According to PBEsol, the (110) surface of PtAuAgZn (P4mm) (6.1 Å film) has a mean density of states in a window of roughly ±0.2 eV centred on E<sub>F</sub> of 0.441 states/eV per atom.
At the LDA level, the (010) surface of VMoAs4 (Cm) (8.2 Å film) shows a mean density of states in a window of roughly ±0.2 eV centred on E<sub>F</sub> of 0.458 states/eV per atom.
According to GAM, the (010) facet of zirconium monogermanide (Cmcm) (slab thickness = 10.1 Å) has a mean density of states in a window of roughly ±0.2 eV centred on E<sub>F</sub> of 0.670 states/eV per atom.
At the r²SCAN level, ordered RhIn<sub>0.2</sub>Al<sub>0.8</sub> (P4/mmm) shows a mean density of states in a window of roughly ±0.2 eV centred on E<sub>F</sub> of 0.267 states/eV per atom.
At the LDA level, a (100) film of Ca3Mg2Al7 (about 14 Å thick (on the ordered crystal's own axes), with Ga for the outermost Al) (remark: doubtful: a label or description may not fit the structure that was computed) shows a mean density of states in a window of roughly ±0.2 eV centred on E<sub>F</sub> of 0.447 states/eV per atom.
At the r²SCAN level, the (001) facet of Ag2 Al1 Se4 Sr1 (I222) (slab thickness = 11.7 Å) shows a mean density of states in a window of roughly ±0.2 eV centred on E<sub>F</sub> of 0.277 states/eV per atom.
According to BLYP, the (110) facet of Ag2 V3 (I4/mmm) (slab thickness = 4.2 Å) has a mean density of states in a window of roughly ±0.2 eV centred on E<sub>F</sub> of 1.052 states/eV per atom.
At the HSE06 level, the (10-10) surface of FeIrGa (P-62m) (16.4 Å film) shows a mean density of states in a window of roughly ±0.2 eV centred on E<sub>F</sub> of 0.255 states/eV per atom, a spin polarisation near the Fermi level of -7.67 % and a highest spin moment of any atom of 3.532 μ_B.